We ran r2SCAN+rVV10 on a shorted capacitor of polar (Pca21) Hf0.5Zr0.5O2 (001) between W(110) electrodes (8 cation planes thick, ordered alloy, bcc W strained to fit the film, abrupt single-domain model, polarization counted from cubic fluorite, with Ti in place of all the outermost cations at its top interface, polarized toward the top interface, planes counted from the interface that the polarization points away from) (remark: not checked against measurements) and found that its mean cation Bader charge in cation plane 1 is 2.45 e, its mean cation Bader charge in cation plane 2 is 2.67 e, its mean cation Bader charge in cation plane 3 is 2.67 e, its mean cation Bader charge in cation plane 4 is 2.67 e, its mean cation Bader charge in cation plane 5 is 2.67 e and its mean cation Bader charge in cation plane 6 is 2.67 e.
We ran r2SCAN+rVV10 on (001)-oriented polar orthorhombic Hf0.5Zr0.5O2 (space group Pca2_1) between short-circuited titanium-terminated TiN(111) electrodes (8 cation planes thick, ordered alloy, rock-salt TiN strained to fit the film, abrupt single-domain model, polarization counted from cubic fluorite, polarized from bottom to top, with one O vacancy between cation planes 6 and 7 from the bottom, on a site that is threefold in the bulk, one per 79 Å², neutral cell, planes counted from the interface that the polarization points away from) (remark: not checked against measurements; the film became distorted at an interface) and found that its mean cation Bader charge in cation plane 1 is 2.19 e, its mean cation Bader charge in cation plane 2 is 2.67 e, its mean cation Bader charge in cation plane 3 is 2.67 e, its mean cation Bader charge in cation plane 4 is 2.67 e, its mean cation Bader charge in cation plane 5 is 2.67 e and its mean cation Bader charge in cation plane 6 is 2.54 e.
When a shorted FeCAP made of (111)-oriented Pca21 Hf0.5Zr0.5O2 and Ru(0001) electrodes (6 cation planes thick, ordered alloy, hcp Ru strained to fit the film, abrupt single-domain model, polarization counted from cubic fluorite, with W in place of all the outermost cations and 1 O added for each outermost cation at its top interface, polarized away from the top interface, planes counted from the interface that the polarization points away from) is calculated with r2SCAN+rVV10 (remark: not checked against measurements; the film became distorted at an interface), the mean cation Bader charge in cation plane 1 is 2.64 e, the mean cation Bader charge in cation plane 2 is 2.67 e, the mean cation Bader charge in cation plane 3 is 2.67 e, the mean cation Bader charge in cation plane 4 is 2.67 e, the mean cation Bader charge in cation plane 5 is 2.67 e and the mean cation Bader charge in cation plane 6 is 2.52 e.
When a shorted FeCAP made of (001)-oriented Pca21 Hf0.5Zr0.5O2 and Mo(110) electrodes (8 cation planes thick, ordered alloy, bcc Mo strained to fit the film, abrupt single-domain model, polarization counted from cubic fluorite, with 1/2 N added for each outermost cation at its top interface, polarized away from the top interface, planes counted from the interface that the polarization points away from) is calculated with r2SCAN+rVV10 (remark: not checked against measurements), the mean cation Bader charge in cation plane 1 is 2.55 e, the mean cation Bader charge in cation plane 2 is 2.67 e, the mean cation Bader charge in cation plane 3 is 2.67 e, the mean cation Bader charge in cation plane 4 is 2.67 e, the mean cation Bader charge in cation plane 5 is 2.67 e and the mean cation Bader charge in cation plane 6 is 2.67 e.